Task: estimate the LAK + Boltzmann transport with a constant relaxation time result for cubic zirconium carbide (r2SCAN structure) (remark: the same calculation in r2SCAN missed its lab check on Hall coefficients for a constant mean free path; the mean Hall coefficient's sign depends on the scattering that is assumed).
Answer: ordinary Hall coefficient R0 in the weak-field limit at 295 K (negative for electron-like carriers) -1.87 ×10⁻¹⁰ m³/C

Task: estimate the r2SCAN + Boltzmann transport with a constant relaxation time result for Ti2Ga3 (P4/m) (r2SCAN structure) (remark: this method missed its lab check on Hall coefficients for a constant mean free path; the mean Hall coefficient's sign depends on the scattering that is assumed).
Answer: ordinary Hall coefficient R0 at 295 K in a weak field parallel to a (negative for electron-like carriers) 0.324 ×10⁻¹⁰ m³/C, ordinary part of the weak-field Hall coefficient at 295 K for H//c (RH < 0 if electron-like) -2.03 ×10⁻¹⁰ m³/C and direction-averaged initial slope dρ_H/dB of the ordinary Hall resistivity at 295 K (negative if electron-like) -0.460 ×10⁻¹⁰ m³/C

Task: estimate the PBEsol + Boltzmann transport with a constant relaxation time result for SrRu2P2 (No. 139) (r2SCAN structure) (remark: the same calculation in r2SCAN missed its lab check on Hall coefficients for a constant mean free path).
Answer: ordinary Hall coefficient R0 at 295 K in a weak field parallel to a (negative for electron-like carriers) 4.25 ×10⁻¹⁰ m³/C, ordinary part of the weak-field Hall coefficient at 295 K for H//c (RH < 0 if electron-like) -6.80 ×10⁻¹⁰ m³/C and direction-averaged initial slope dρ_H/dB of the ordinary Hall resistivity at 295 K (negative if electron-like) 0.565 ×10⁻¹⁰ m³/C

Task: estimate the r2SCAN + Boltzmann transport with a constant mean free path result for Ta2Be17 (No. 166) (r2SCAN structure) (remark: this method missed its lab check).
Answer: ordinary Hall coefficient R0 at 295 K in a weak field parallel to a (negative for electron-like carriers) 3.98 ×10⁻¹⁰ m³/C, ordinary part of the weak-field Hall coefficient at 295 K for H//c (RH < 0 if electron-like) 0.709 ×10⁻¹⁰ m³/C and direction-averaged initial slope dρ_H/dB of the ordinary Hall resistivity at 295 K (negative if electron-like) 2.89 ×10⁻¹⁰ m³/C

Task: estimate the r2SCAN + Boltzmann transport with a constant relaxation time result for Heusler Cu2HfAl (Fm-3m) (r2SCAN structure) (remark: this method missed its lab check on Hall coefficients for a constant mean free path).
Answer: ordinary Hall coefficient R0 in the weak-field limit at 295 K (negative for electron-like carriers) -2.22 ×10⁻¹⁰ m³/C

Task: estimate the LAK + Boltzmann transport with a constant relaxation time result for cubic perovskite BaNbO3 (No. 221) (r2SCAN structure) (remark: the same calculation in r2SCAN missed its lab check on Hall coefficients for a constant mean free path).
Answer: ordinary Hall coefficient R0 in the weak-field limit at 295 K (negative for electron-like carriers) -3.19 ×10⁻¹⁰ m³/C

Q: What does LAK + Boltzmann transport with a constant mean free path give for NbPtSi (No. 62) (r2SCAN structure, axes b < a < c) (remark: the same calculation in r2SCAN missed its lab check)?
A: The ordinary Hall coefficient R0 at 295 K in a weak field parallel to a (negative for electron-like carriers) is -2.71 ×10⁻¹⁰ m³/C, the ordinary Hall coefficient R0 at 295 K in a weak field parallel to b (negative for electron-like carriers) is -6.82 ×10⁻¹⁰ m³/C, the ordinary part of the weak-field Hall coefficient at 295 K for H//c (RH < 0 if electron-like) is -0.157 ×10⁻¹⁰ m³/C and the direction-averaged initial slope dρ_H/dB of the ordinary Hall resistivity at 295 K (negative if electron-like) is -3.23 ×10⁻¹⁰ m³/C.

Q: What does r2SCAN + Boltzmann transport with a constant relaxation time give for bcc barium (r2SCAN structure) (remark: this method missed its lab check on Hall coefficients for a constant mean free path; the structure isn't fully relaxed)?
A: The ordinary Hall coefficient R0 in the weak-field limit at 295 K (negative for electron-like carriers) is 7.72 ×10⁻¹⁰ m³/C.

Q: What does PBEsol + Boltzmann transport with electron-phonon scattering give for fcc lanthanum (remark: the same calculation in r2SCAN missed its lab check on Hall coefficients for a constant mean free path; the structure isn't fully relaxed; the lattice has imaginary phonons at 295 K in one or more functionals; the mean free path is too short for Boltzmann transport to be reliable; the phonons aren't converged)?
A: The ordinary Hall coefficient R0 in the weak-field limit at 295 K (negative for electron-like carriers) is -0.863 ×10⁻¹⁰ m³/C and the phonon-limited Hall mobility μH at 295 K is 0.90 cm2/V·s.

Task: estimate the r2SCAN + Boltzmann transport with a constant mean free path result for Y3Cu4Sn4 (No. 71) (r2SCAN structure, axes a < b < c) (remark: this method missed its lab check; so anisotropic that a polycrystal's value can lie far from the mean).
Answer: ordinary Hall coefficient R0 at 295 K in a weak field parallel to a (negative for electron-like carriers) 6.66 ×10⁻¹⁰ m³/C, ordinary Hall coefficient R0 at 295 K in a weak field parallel to b (negative for electron-like carriers) 10.6 ×10⁻¹⁰ m³/C, ordinary part of the weak-field Hall coefficient at 295 K for H//c (RH < 0 if electron-like) 15.3 ×10⁻¹⁰ m³/C and direction-averaged initial slope dρ_H/dB of the ordinary Hall resistivity at 295 K (negative if electron-like) 10.9 ×10⁻¹⁰ m³/C

Task: estimate the PBEsol + Boltzmann transport with a constant mean free path result for Heusler LiNi2Sn (r2SCAN structure) (remark: the same calculation in r2SCAN missed its lab check; the lattice has imaginary phonons at 295 K in one or more functionals).
Answer: ordinary Hall coefficient R0 in the weak-field limit at 295 K (negative for electron-like carriers) 0.093 ×10⁻¹⁰ m³/C

Task: estimate the LAK + Boltzmann transport with a constant mean free path result for ScCd3 (No. 194) (r2SCAN structure) (remark: the same calculation in r2SCAN missed its lab check; the mean Hall coefficient's sign depends on the scattering that is assumed).
Answer: ordinary Hall coefficient R0 at 295 K in a weak field parallel to a (negative for electron-like carriers) -1.50 ×10⁻¹⁰ m³/C, ordinary part of the weak-field Hall coefficient at 295 K for H//c (RH < 0 if electron-like) 6.95 ×10⁻¹⁰ m³/C and direction-averaged initial slope dρ_H/dB of the ordinary Hall resistivity at 295 K (negative if electron-like) 1.32 ×10⁻¹⁰ m³/C

Task: estimate the r2SCAN + Boltzmann transport with a constant relaxation time result for YAuIn (No. 189) (r2SCAN structure) (remark: this method missed its lab check on Hall coefficients for a constant mean free path; so anisotropic that a polycrystal's value can lie far from the mean).
Answer: ordinary Hall coefficient R0 at 295 K in a weak field parallel to a (negative for electron-like carriers) 3.56 ×10⁻¹⁰ m³/C, ordinary part of the weak-field Hall coefficient at 295 K for H//c (RH < 0 if electron-like) 77.1 ×10⁻¹⁰ m³/C and direction-averaged initial slope dρ_H/dB of the ordinary Hall resistivity at 295 K (negative if electron-like) 28.1 ×10⁻¹⁰ m³/C

Q: What does LAK + Boltzmann transport with a constant mean free path give for Pt5AgP (No. 123) (r2SCAN structure) (remark: the same calculation in r2SCAN missed its lab check; the lattice has imaginary phonons at 295 K in one or more functionals; the mean Hall coefficient's sign depends on the scattering that is assumed)?
A: The ordinary Hall coefficient R0 at 295 K in a weak field parallel to a (negative for electron-like carriers) is 1.01 ×10⁻¹⁰ m³/C, the ordinary part of the weak-field Hall coefficient at 295 K for H//c (RH < 0 if electron-like) is 0.732 ×10⁻¹⁰ m³/C and the direction-averaged initial slope dρ_H/dB of the ordinary Hall resistivity at 295 K (negative if electron-like) is 0.921 ×10⁻¹⁰ m³/C.

Q: What does HSE06 + Boltzmann transport with a constant relaxation time give for La3Pd4Zn4 (No. 71) (r2SCAN structure, axes a < b < c) (remark: the same calculation in r2SCAN missed its lab check on Hall coefficients for a constant mean free path)?
A: The ordinary Hall coefficient R0 at 295 K in a weak field parallel to a (negative for electron-like carriers) is -2.64 ×10⁻¹⁰ m³/C, the ordinary Hall coefficient R0 at 295 K in a weak field parallel to b (negative for electron-like carriers) is 0.627 ×10⁻¹⁰ m³/C, the ordinary part of the weak-field Hall coefficient at 295 K for H//c (RH < 0 if electron-like) is -0.763 ×10⁻¹⁰ m³/C and the direction-averaged initial slope dρ_H/dB of the ordinary Hall resistivity at 295 K (negative if electron-like) is -0.926 ×10⁻¹⁰ m³/C.

Q: What does PBEsol + Boltzmann transport with a constant mean free path give for LiRhAl2 (Fm-3m) (r2SCAN structure) (remark: the same calculation in r2SCAN missed its lab check)?
A: The ordinary Hall coefficient R0 in the weak-field limit at 295 K (negative for electron-like carriers) is 0.577 ×10⁻¹⁰ m³/C.

Q: What does LAK + Boltzmann transport with a constant mean free path give for Nb7P4 (No. 12) (r2SCAN structure, axes b < c < a) (remark: the same calculation in r2SCAN missed its lab check)?
A: The direction-averaged initial slope dρ_H/dB of the ordinary Hall resistivity at 295 K (negative if electron-like) is -2.54 ×10⁻¹⁰ m³/C.

Q: What does r2SCAN + Boltzmann transport with a constant relaxation time give for LaPtAl (No. 62) (r2SCAN structure, axes b < a < c) (remark: this method missed its lab check on Hall coefficients for a constant mean free path; the mean Hall coefficient's sign depends on the scattering that is assumed)?
A: The ordinary Hall coefficient R0 at 295 K in a weak field parallel to a (negative for electron-like carriers) is 11.7 ×10⁻¹⁰ m³/C, the ordinary Hall coefficient R0 at 295 K in a weak field parallel to b (negative for electron-like carriers) is -10.6 ×10⁻¹⁰ m³/C, the ordinary part of the weak-field Hall coefficient at 295 K for H//c (RH < 0 if electron-like) is 5.89 ×10⁻¹⁰ m³/C and the direction-averaged initial slope dρ_H/dB of the ordinary Hall resistivity at 295 K (negative if electron-like) is 2.33 ×10⁻¹⁰ m³/C.

Task: estimate the LAK + Boltzmann transport with a constant relaxation time result for Hf2Ni2Sn (No. 127) (r2SCAN structure) (remark: the same calculation in r2SCAN missed its lab check on Hall coefficients for a constant mean free path; so anisotropic that a polycrystal's value can lie far from the mean).
Answer: ordinary Hall coefficient R0 at 295 K in a weak field parallel to a (negative for electron-like carriers) 1.78 ×10⁻¹⁰ m³/C, ordinary part of the weak-field Hall coefficient at 295 K for H//c (RH < 0 if electron-like) 7.78 ×10⁻¹⁰ m³/C and direction-averaged initial slope dρ_H/dB of the ordinary Hall resistivity at 295 K (negative if electron-like) 3.78 ×10⁻¹⁰ m³/C

Q: What does LAK + Boltzmann transport with a constant mean free path give for LaCu2Ge2 (No. 139) (r2SCAN structure) (remark: the same calculation in r2SCAN missed its lab check)?
A: The ordinary Hall coefficient R0 at 295 K in a weak field parallel to a (negative for electron-like carriers) is 4.70 ×10⁻¹⁰ m³/C, the ordinary part of the weak-field Hall coefficient at 295 K for H//c (RH < 0 if electron-like) is 1.43 ×10⁻¹⁰ m³/C and the direction-averaged initial slope dρ_H/dB of the ordinary Hall resistivity at 295 K (negative if electron-like) is 3.61 ×10⁻¹⁰ m³/C.

Task: estimate the PBEsol + Boltzmann transport with a constant relaxation time result for YNiGa2 (No. 63) (r2SCAN structure, axes a < c < b) (remark: the same calculation in r2SCAN missed its lab check on Hall coefficients for a constant mean free path; so anisotropic that a polycrystal's value can lie far from the mean).
Answer: ordinary Hall coefficient R0 at 295 K in a weak field parallel to a (negative for electron-like carriers) 0.766 ×10⁻¹⁰ m³/C, ordinary Hall coefficient R0 at 295 K in a weak field parallel to b (negative for electron-like carriers) 2.47 ×10⁻¹⁰ m³/C, ordinary part of the weak-field Hall coefficient at 295 K for H//c (RH < 0 if electron-like) 3.92 ×10⁻¹⁰ m³/C and direction-averaged initial slope dρ_H/dB of the ordinary Hall resistivity at 295 K (negative if electron-like) 2.38 ×10⁻¹⁰ m³/C

Q: What does LAK + Boltzmann transport with a constant mean free path give for La2IrIn8 (No. 123) (r2SCAN structure) (remark: the same calculation in r2SCAN missed its lab check; so anisotropic that a polycrystal's value can lie far from the mean)?
A: The ordinary Hall coefficient R0 at 295 K in a weak field parallel to a (negative for electron-like carriers) is -4.07 ×10⁻¹⁰ m³/C, the ordinary part of the weak-field Hall coefficient at 295 K for H//c (RH < 0 if electron-like) is -4.82 ×10⁻¹⁰ m³/C and the direction-averaged initial slope dρ_H/dB of the ordinary Hall resistivity at 295 K (negative if electron-like) is -4.32 ×10⁻¹⁰ m³/C.

Q: What does HSE06 + Boltzmann transport with a constant mean free path give for Y2RhSi3 (P63/mmc) (r2SCAN structure) (remark: the same calculation in r2SCAN missed its lab check)?
A: The ordinary Hall coefficient R0 at 295 K in a weak field parallel to a (negative for electron-like carriers) is 1.98 ×10⁻¹⁰ m³/C, the ordinary part of the weak-field Hall coefficient at 295 K for H//c (RH < 0 if electron-like) is 22.0 ×10⁻¹⁰ m³/C and the direction-averaged initial slope dρ_H/dB of the ordinary Hall resistivity at 295 K (negative if electron-like) is 8.65 ×10⁻¹⁰ m³/C.

Q: What does PBEsol + Boltzmann transport with a constant relaxation time give for NaAlSi (P4/nmm) (r2SCAN structure) (remark: the same calculation in r2SCAN missed its lab check on Hall coefficients for a constant mean free path; a component's sign depends on the scattering that is assumed; so anisotropic that a polycrystal's value can lie far from the mean)?
A: The ordinary Hall coefficient R0 at 295 K in a weak field parallel to a (negative for electron-like carriers) is 48.0 ×10⁻¹⁰ m³/C, the ordinary part of the weak-field Hall coefficient at 295 K for H//c (RH < 0 if electron-like) is -9.91 ×10⁻¹⁰ m³/C and the direction-averaged initial slope dρ_H/dB of the ordinary Hall resistivity at 295 K (negative if electron-like) is 28.7 ×10⁻¹⁰ m³/C.